Computed values

Compound & Symmetry & Case & Method & Remark & Result \\
\hline
HCl-covered AlN(10$\bar{1}$0) (1.1 HCl/nm², initially bare) & - & reaction HCl(g) → HCl(surface, split or whole), 0.93 nm² slab cell & (RPA+rSE)@PBEsol//r²SCAN+rVV10 & not checked against measurements & cumulative average reaction energy up to this coverage, starting from zero -3.28 eV \\
interstitial H in amorphous In-Ga oxide (In:Ga = 1:2) & - & 180-atom sample no. 6 & HSE06 (relaxed in HSE06) & a learned potential made the glass; not checked against measurements; the RPA puts such levels lower in energy & (+1/-1) transition level below the conduction band minimum (most stable site for each charge state, hydride only for charge -1) -0.58 eV; E$_{CBM}$ − ε(+1/-1), each charge state in its own ground-state site -0.35 eV \\
V_O in low-density a-InGaZnO$_4$ (5.53 g/cm³) & - & simulation cell of 168 atoms, sample ID 3 & DD-PBE0 & a learned potential made the glass; not checked against measurements; corrected for the glass's own relaxation & effective long-range hopping barrier with the deepest site as energy zero, charge +2 1.39 eV \\
gas-phase dissociation Rh(C5Me5)⁻ → Rh + C5Me5⁻ & - & - & ωB97M-V//ωB97X-D3(BJ) & not checked against measurements; a ground state's spin is unsure; an atom's spin-orbit lowering may be too small & D(0 K) 2.28 eV \\
amorphous HfO$_2$ film surface with an areal OH density of 6.7/nm² & - & HfCl4 adsorbed on a full inhibitor layer of 3-hexyne (bound by hexyne + H* → C6H11*; 2.5 per nm²), less one molecule per cell,, in-plane cell area 1.19 nm² & r²SCAN+rVV10 & one patch of a glass that a learned potential made & shortest distance from the molecule's Hf to the surface's O 2.21 Å; elevation of the precursor's Hf above the highest non-hydrogen atom of the undisturbed layer -3.2 Å; sum of the Bader net atomic charges over the adsorbed molecule -0.14 e \\
amorphous Al$_2$O$_3$ film surface with an areal OH density of 7.2/nm² & - & reaction O-H* + SiH3Cl → O-SiH3* + HCl, in-plane cell area 1.11 nm², pressure of the gas 10 Pa & transition-state theory on rev-vdW-DF2//r²SCAN+rVV10 & this method missed its lab check on sticking probabilities; a higher saddle may lie on the way; one patch of a glass that a learned potential made; other bonds change too; the saddle may be that of another motion; the slab has a lower form & log10 of the backward rate constant (s⁻¹) at 250 °C 5.9; log10 γ (γ = reaction probability per collision) at 250 °C -4.0 \\
layered hexagonal (held flat) AlN with B on 16.7% of the cation sites, with the dopants filling adjacent basal planes in turn & - & stress-free, Al40B8N48 cell & HSE06 on r²SCAN+rVV10 geometries & this method missed its lab check & computed E$_g$ (counting any defect levels) 3.83 eV \\
octafluorocyclobutane adsorbed on a free sheet of graphene & - & molecularly adsorbed at 0.77 per nm² & r²SCAN+rVV10 & - & E$_{def}$(surface) 0.00 eV; deformation energy of the adsorbate 0.01 eV; interaction energy of the deformed adsorbate and surface -0.36 eV; change in nonlocal dispersion energy on adsorption -0.26 eV \\
Cu & Fm$\bar{3}$m, cubic & B bound to a monovacancy, vacancies in thermal equilibrium, B$_2$H$_6$ and H$_2$ partial pressures of 1 bar each, neglecting compound formation & RPBE on rescaled r²SCAN geometries & not checked against measurements; beyond the dilute limit, so only a formal value & log10 of the equilibrium concentration of dissolved B in atoms per host atom at 800 °C -1.6 \\
amorphous In-Ga oxide (In:Ga = 2:1) & - & In atom (bonded to 6 O; 2.62 Å from the defect) at interstitial H (charge +1; as a hydroxyl; nearest metals In at 2.6 Å, In at 2.6 Å, In at 2.9 Å, In at 3.2 Å and Ga at 3.4 Å) & r²SCAN & such values missed their lab check, which had only other elements; a learned potential made the glass & ¹¹⁵In nuclear quadrupole coupling constant (C_Q) -129 MHz; asymmetry η$_Q$ of the quadrupole coupling tensor 0.75 \\
bare, unpassivated (110) NiAl & - & I atom (in I3Ti; bonded to Ti, and to Ni of the surface) of reacted TiI4 (split into I3Ti (on Ni) and I (on Al and Ni)), adsorption density 1.08 nm⁻² & RPBE ΔSCF on r²SCAN+rVV10 geometries & not checked against measurements; other products may be lower & core-level I 3d5/2 binding-energy shift (relative to I bonded to Ti in gaseous titanium tetraiodide, after adding the adsorbate-free surface's work function) -1.65 eV \\
bare TiN(100) & - & (benzene)(1,3-cyclohexadiene)ruthenium adsorbed on a full inhibitor layer of acetic acid (bound by AcOH → C2H3O2* + ½ H2; 5.6 per nm²), 1.78 nm² cell & transition-state theory on r²SCAN+rVV10 & not checked against measurements; with estimated vibrations & log10 of the molecular desorption rate constant in s⁻¹ at 150 °C 12.0 \\
amorphous mixed oxide of indium, gallium and zinc in the atomic proportions 2:1:1 & - & In atom (neighbours O at 2.05, 2.10, 2.10, 2.14 and 2.26 Å; nearest metal In at 3.07 Å; 2.22 Å from the defect) at an O vacancy (charge +2; the missing O was bonded to 3 In and 1 Zn; nearest metals In at 2.2 Å, In at 2.2 Å, In at 2.4 Å, Zn at 2.9 Å and In at 3.6 Å) & HSE06 ΔSCF on r²SCAN geometries & not checked against measurements; a learned potential made the glass; includes a lasting rearrangement of the glass; without the cell's charged background, about 0.2 eV higher per unit of positive charge & In 3d binding energy relative to the average for indium in the defect-free film 0.51 eV \\
Cl-terminated Si$_{0.5}$Ge$_{0.5}$(100)-(2×1) with one Cl per dimer atom & - & etch step (*Ge)2(*SiCl)GeCl + HCl(g) → (*Ge)2GeCl2 + *SiHCl (HCl breaking the Ge-Si dimer bond), reactant geometry at Ge: r(Ge–Cl) = 2.16, r(Ge–Ge) = 2.44 and 2.45, r(Ge–Si) = 2.47 Å, scissile bond 2.47 Å, A$_{cell}$ = 1.22 nm² & RPBE//r²SCAN+rVV10 & not checked against measurements; one random arrangement of the alloy & adsorption energy E$_{ads}$ before reaction (negative = exothermic) 0.05 eV; product energy relative to the separated reactants 1.02 eV \\
otherwise bare GaAs(110) & - & reaction PH2* → PH* + H* (decomposition of an adsorbed fragment; the group's H moves to a surface As atom that is three or more bonds from its site, and its P atom bonds to a surface Ga atom that is two bonds from its site) at two bonded surface atoms (Ga-PH2 and As-H), in-plane supercell area 1.35 nm² & transition-state theory on HSE06-D3(BJ)//r²SCAN+rVV10 & r2SCAN+rVV10 missed its lab check on barriers & log₁₀ of the first-order rate constant for barrier crossing at 400 °C, in s⁻¹ -1.2; log₁₀ of the first-order rate constant for barrier crossing at 550 °C, in s⁻¹ 1.2; log₁₀ of the first-order rate constant for barrier crossing at 700 °C, in s⁻¹ 2.8 \\
a-MoO$_3$ with 4.1 OH/nm² (Mo native oxide model) & - & reaction O-H* + MoO2Cl2 → O-MoO2Cl* + HCl at a full inhibitor layer of butylphosphonic acid (bound by BuPO3H2 + OH* → PC4H10O3* + H2O; 3.4 per nm²), less one molecule per cell,, in-plane cell area 1.46 nm² & HSE06-D3(BJ)//r²SCAN+rVV10 & not checked against measurements; from a constrained structure, not a true saddle; one patch of a glass that a learned potential made; the products lie above the transition state; the reference layer relaxed to a lower form & E$_{TS}$ − E(separated reactants) 0.24 eV; transition-state energy difference between the inhibited and uninhibited surfaces (inhibited − uninhibited, each at its best site) -0.02 eV \\